At the r2SCAN meta-GGA level, Ge2Si7Sn3 (space group P3m1, no. 156) ((11-20)-plane biaxial strain: -2%) shows a lattice strain Δd/d0 of the (11-20) planes of 1.095 %.
At the rev-vdW-DF2 level, rock-salt cadmium(II) oxide (fixed CaO cell) shows a density of states within about 0.2 eV of the Fermi energy of 0.293 states/eV per atom, an avg. Fermi velocity vF of 2.181 10⁵ m/s, a shear modulus (VRH average) of 41.94 GPa, a VRH-averaged elastic modulus E of 111.6 GPa, a single-crystal elastic constant C11 of 159.3 GPa and a single-crystal elastic constant C12 of 85.49 GPa.
At the r2SCAN meta-GGA level, CoGe3Mn3Ru (space group P6_322, no. 182) shows a calculated energy gap of 0.00 eV.
According to r2SCAN meta-GGA, Ag2CoCuIn2 (space group P3m1, no. 156) has a net spin moment of 0.30 μ_B/atom.